compound & system & method & remark & optical mass for E ∥ a in the rigid-band model of the undoped crystal at matched electron density [m_0] & conductivity effective mass along b for the undoped host with rigid bands filled to the same electron concentration [m_0] & rigid-band optical mass m*_opt along c of the undoped crystal at matched electron density [m_0] \\
\hline
MgZnO2 (Pmc21) with Zr on 3.12% of the Mg sites (6.6×10²⁰ cm⁻³) & ordered alloy, periodic array of neutral dopants, at the undoped r2SCAN lattice, no spin-orbit coupling & r2SCAN meta-GGA & the same calculation in HSE06 missed its lab check & 0.496 & 0.516 & 0.505 \\